According to HSE06 on r2SCAN geometries, an O atom (bonded to 1 In, 1 Ga and 2 Zn at 1.90 to 2.23 Å) in non-crystalline InGaZnO$_{4}$ (defect-free, quenched sample 3) (remark: such values missed their lab check; a learned potential made the glass; the sign means little, as η is near 1) has a ¹⁷O quadrupole coupling C_Q (eQV_zz/h) of 1.90 MHz.
At the HISS level, a Ga dangling bond (backed by three N) near the interface of Al2O3 on Al0.25Ga0.75N(0001) (0.9 Å into the Al0.25Ga0.75N from interface 1, the Ga face, (0001), of Al0.25Ga0.75N against Al2O3, total charge 0, reaction: Ga-H + H2O → Ga-OH + H2) (remark: one path at one site in one model; not checked against measurements) shows an initial-state energy relative to the isolated neutral passivated site and gas-phase H$_{2}$O of 0.68 eV and an E$_{TS}$ − [E(neutral passivated site) + E(H$_{2}$O, gas)] of 1.52 eV.
According to DFT-PBEsol, the (10$\bar{1}$0) 180° domain wall in wurtzite ZnO (the zigzag inversion boundary IDB*, at -1% biaxial strain across the polar axis) (remark: not checked against measurements) has a domain-wall energy of 172.3 mJ/m², an activation energy per unit area for moving the entire domain wall one step of 264.2 mJ/m² and a ΔP between the adjacent domains of 179.2 μC cm⁻².
At the a mean-field microkinetic model on optB88-vdW//rev-vdW-DF2 (worse than guessing on published processes) level, thermal ALD of TiSi2 on Si-terminated C54-TiSi2(111) from Ti(N(CH3)2)2Cl2, then SiH4 (doses: 10 Pa for 2 s then 100 Pa for 10 s, with 5 s purges) (remark: this model missed its lab check; growth from the precursor alone may be false; the model has no sink for the precursor's carbon, so any that stays limits growth; some by-products' volatility is assumed; saturation is unsure, as dense layers rebuild the surface; no growth of TiSi2, with solid SiC favoured; that may be false, as this functional puts deposition too far uphill; the precursor alone deposits more if its residues can form a compound) shows a net areal density of Si atoms added per cycle at 300 °C of 0.073 atoms/nm², a net areal density of Ti atoms added per cycle at 300 °C of 0.037 atoms/nm², a net areal density of Si atoms added per cycle at 400 °C of 0.14 atoms/nm² and a net areal density of Ti atoms added per cycle at 400 °C of 0.071 atoms/nm².
At the RPBE on rescaled r2SCAN geometries level, a suspended 0.6 nm diameter [2$\bar{1}$$\bar{1}$0]-oriented nanowire of hexagonal tungsten carbide (space group P$\bar{6}$m2) (8 atoms per repeat, as W4C4, 300 K, current along the wire) (remark: not checked against measurements) shows a Sharvin conductance at a Fermi-level offset of -0.2 eV of 3.44 G₀, a Sharvin conductance at a Fermi-level offset of -0.1 eV of 5.14 G₀, a Sharvin conductance at a Fermi-level offset of +0.1 eV of 2.95 G₀ and a Sharvin conductance at a Fermi-level offset of +0.2 eV of 3.41 G₀.
According to PBE0-D3(BJ)/SMD//B3LYP-D4, the reaction Si(GeH$_{3}$)$_{2}$(SiH$_{3}$)-H + F⁻ (Si-H cleavage, aqueous, SiGe cluster model) (3 further explicit waters, etchant at 1 mol/L, associative path) (remark: this method missed its lab check; the change with temperature is unreliable) has a log10 of the Eyring rate constant per bond (s⁻¹) at 80 °C and 1 M etchant of -7.0.
According to harmonic transition-state theory on r2SCAN+rVV10//rev-vdW-DF2, C$_{2}$H$_{6}$* → C$_{2}$H$_{5}$* + H* on the N-terminated ε-TaN(10$\bar{1}$1) surface (remark: the same calculation in rev-vdW-DF2 missed its lab check on barriers) has a log10 k$_{f}$(200 °C) in s⁻¹ of 10.3, a log10 k$_{f}$(300 °C) in s⁻¹ of 10.7, a log10 k$_{f}$(400 °C) in s⁻¹ of 11.1, a log10(k$_{rev}$/s⁻¹) at 300 °C, per site at unit coverages of 1.6 and a log10 of the reaction probability per incident gas molecule at 300 °C of 0.0.
At the DFT-r2SCAN level, the H–Zr complex ($\mathrm{H_{i}}$–$\mathrm{Zr_{Hf}}$) in monoclinic hafnia (space group P2$_{1}$/c) (charge -1, C1 symmetry, local vibrational mode: the highest of 3) shows a harmonic frequency shift on replacing the defect's hydrogen with deuterium of -429.7 cm^-1 and a harmonic isotopic frequency ratio ω_H/ω$_{D}$ (D substituted for the H atom of the defect) of 1.396.
According to PBE0-D3(BJ)//ωB97X-D3(BJ), the CO⁺ + RuBr$_{2}$(CO)$_{2}$ + 2e⁻ fragmentation channel of gas-phase RuBr$_{2}$(CO)$_{3}$ under electron impact (remark: not checked against measurements) has a thermodynamic threshold energy at 0 K of 15.37 eV.
According to a collision-limit estimate on r2SCAN-D4//PBE0-D3(BJ), the gas-phase reaction MnBr → Mn + Br (remark: not checked against measurements) has a common logarithm of an upper bound on the high-pressure-limit rate constant in s⁻¹ at 200 °C of -23.6, a common logarithm of an upper bound on the high-pressure-limit rate constant in s⁻¹ at 300 °C of -17.0 and a common logarithm of an upper bound on the high-pressure-limit rate constant in s⁻¹ at 400 °C of -12.4.
At the r2SCAN ΔSCF level, an O atom (neighbours Ga at 1.83 Å (which has 4 O), Ga at 1.85 Å (4 O), Zn at 1.99 Å (4 O); 3.11 Å from the defect) at an O vacancy (charge +2; the missing O was bonded to 3 Ga; nearest metals Ga at 2.5 Å, Ga at 2.6 Å, Ga at 2.8 Å, Zn at 3.5 Å and Ga at 3.6 Å) in amorphous In-Ga-Zn oxide (In:Ga:Zn = 1:2:1) (remark: not checked against measurements; a learned potential made the glass; includes a lasting rearrangement of the glass; without the cell's charged background, about 0.2 eV higher per unit of positive charge) shows a core-electron binding energy shift ΔCEBE of O 1s from the O mean in the defect-free film of 0.42 eV.
At the r2SCAN+rVV10//rev-vdW-DF2 level, scission of surface-bound Mo(CH$_{3}$)I$_{3}$ into surface-bound MoI$_{3}$ and CH$_{3}$ on Mo(110) (remark: the same calculation in rev-vdW-DF2 missed its lab check; DFT didn't follow the whole path; the saddle is mainly another motion than the bond's breaking; further bonds break past the saddle) shows an activation barrier relative to the adsorbed reactant of 0.60 eV.